formula, case, method, remark, 0 K thermochemical limit for the reaction [eV]
the gas-phase ion-pair formation e⁻ + CrOCl → CrO⁺ + Cl⁻ + e⁻, -, PBE0-D3(BJ)//ωB97X-D3(BJ), not checked against measurements, 8.96
gas-phase dissociative ionization e⁻ + ZnMe(OPh) → ZnMe⁺ + OPh + 2 e⁻, -, B2GP-PLYP-D3(BJ)//ωB97X-D3(BJ), not checked against measurements; spin-contaminated, 10.61
the gas-phase dissociative ionization e⁻ + ZnH(NMe2) → Zn(NMe2)⁺ + H + 2 e⁻, -, CCSD(T)//ωB97X-D3(BJ), not checked against measurements, 10.90
Al–Br bond scission on electron attachment to gas-phase AlBr giving Al⁻ and neutral Br, -, r²SCAN-D4//ωB97X-D3(BJ), not checked against measurements, 3.91
the gas-phase dissociative electron attachment e⁻ + SiH2(OSiH3) → SiH2⁻ + SiH3O, -, CCSD(T)//ωB97X-D3(BJ), not checked against measurements, 3.44
the gas-phase dissociative ionization e⁻ + GeCl(NMe2)2 → Ge(NMe2)2 + Cl⁺ + 2 e⁻, -, B2GP-PLYP-D3(BJ)//ωB97X-D3(BJ), not checked against measurements, 15.08
gas-phase dissociative electron attachment e⁻ + SiMe3Cl → SiMe2Cl⁻ + CH3, -, ωB97M-V//ωB97X-D3(BJ), not checked against measurements, 2.44
the gas-phase dissociative ionization e⁻ + SnF2I → SnF2 + I⁺ + 2 e⁻, -, PBE0-D3(BJ)//ωB97X-D3(BJ), not checked against measurements, 11.03
gas-phase dissociative ionization e⁻ + MoCl5(OMe2) → MoCl5 + Me2O⁺ + 2 e⁻, -, r²SCAN-D4//ωB97X-D3(BJ), not checked against measurements, 10.10
gas-phase dissociative electron attachment e⁻ + TeH(SMe) → Te(SMe)⁻ + H, -, CCSD(T)//ωB97X-D3(BJ), not checked against measurements, 0.58
the gas-phase dissociative electron attachment e⁻ + TeO(OH)2 → TeO(OH)⁻ + OH, -, ωB97M-V//ωB97X-D3(BJ), not checked against measurements, 1.47
gas-phase dissociative ionization e⁻ + HMe-amd → CH3NHC(CH3)NCH2 + H⁺ + 2 e⁻, "parent molecule: N,N'-dimethylacetamidine", B2GP-PLYP-D3(BJ)//ωB97X-D3(BJ), this method's mean absolute error is over its lab check's limit, 17.20
gas-phase dissociative attachment (e + BCl(OH) → OH⁻ + BCl), -, B2GP-PLYP-D3(BJ)//ωB97X-D3(BJ), not checked against measurements, 2.96
the gas-phase dissociative ionization e⁻ + TaH2Cl2 → TaHCl2⁺ + H + 2 e⁻, -, CCSD(T)//ωB97X-D3(BJ), not checked against measurements, 10.82
gas-phase electron-impact dissociative ionization e + CoHCl2 → CoCl2⁺ + H + 2e, -, PBE0-D3(BJ)//ωB97X-D3(BJ), not checked against measurements, 11.53
gas-phase EI fragmentation pathway GaF2(NH2) + e⁻ → GaF(NH2) + F⁺ + 2e⁻, -, r²SCAN-D4//ωB97X-D3(BJ), not checked against measurements, 22.84
electron-impact polar dissociation of HfH gas to H⁻ + Hf⁺, -, B2GP-PLYP-D3(BJ)//ωB97X-D3(BJ), "not checked against measurements; includes a large, rough spin-orbit shift; an atom's spin-orbit lowering may be too small", 8.63
electron-impact ion-pair formation from gas-phase RuCl3 giving RuCl2⁺ and Cl⁻, -, r²SCAN-D4//ωB97X-D3(BJ), not checked against measurements, 8.65
the gas-phase ion-pair formation e⁻ + SnCl2(OH2) → SnCl2⁻ + H2O⁺ + e⁻, -, r²SCAN-D4//ωB97X-D3(BJ), not checked against measurements, 11.39
the gas-phase ion-pair formation e⁻ + HfF2(NMe2)2 → HfF2(NMe2)⁺ + NMe2⁻ + e⁻, -, B2GP-PLYP-D3(BJ)//ωB97X-D3(BJ), not checked against measurements, 10.44
gas-phase dissociative ionization e⁻ + SeMe(iPr) → Se(iPr)⁺ + CH3 + 2 e⁻, -, B2GP-PLYP-D3(BJ)//ωB97X-D3(BJ), not checked against measurements, 11.06
gas-phase dissociative ionization e⁻ + GaHMeCl → GaHCl⁺ + CH3 + 2 e⁻, -, CCSD(T)//ωB97X-D3(BJ), not checked against measurements, 10.76
"reaction AlCl2(NSi2H6)(g) + e⁻ → AlCl(NSi2H6)⁺(g, rearranged) + Cl⁻(g) + e⁻", -, CCSD(T)//ωB97X-D3(BJ), not checked against measurements, 8.36
gas-phase ion-pair formation e⁻ + Sb(iPr)Cl2 → SbCl2⁻ + iPr⁺ + e⁻, -, PBE0-D3(BJ)//ωB97X-D3(BJ), not checked against measurements; a ground state's spin is unsure, 7.78
gas-phase dissociative electron attachment e⁻ + SiCl2(OEt) → SiCl(OEt)⁻ + Cl, -, ωB97M-V//ωB97X-D3(BJ), not checked against measurements, 2.24
the gas-phase dissociative electron attachment e⁻ + TeHMe → TeMe⁻ + H, -, ωB97M-V//ωB97X-D3(BJ), not checked against measurements, 1.03
gas-phase dissociative ionization e⁻ + Co(CO)2(NO)(CNMe) → Co(CO)(NO)(CNMe)⁺ + CO + 2 e⁻, CNMe: methyl isocyanide, r²SCAN-D4//ωB97X-D3(BJ), not checked against measurements, 8.92
gas-phase dissociative ionization e⁻ + AlMe3(NCMe) → AlMe2(NCMe) + CH3⁺ + 2 e⁻, NCMe: acetonitrile, CCSD(T)//ωB97X-D3(BJ), not checked against measurements, 13.05
electron-impact dissociative attachment of MoOBr3 gas forming MoBr3 and O⁻, -, CCSD(T)//ωB97X-D3(BJ), not checked against measurements; some of this molecule's thresholds have a large triples correction, 4.82
gas-phase dissociative electron attachment e⁻ + EtOH → OEt + H⁻, parent molecule: ethanol, CCSD(T)//ωB97X-D3(BJ), not checked against measurements; a structure keeps a stray imaginary mode, 3.70
gas-phase dissociative electron attachment e⁻ + SnMeI3 → SnMeI2 + I⁻, -, ωB97M-V//ωB97X-D3(BJ), not checked against measurements, -0.46
the gas-phase dissociative electron attachment e⁻ + ZrCl2(OH) → ZrCl(OH) + Cl⁻, -, PBE0-D3(BJ)//ωB97X-D3(BJ), not checked against measurements; a ground state's spin is unsure, 1.78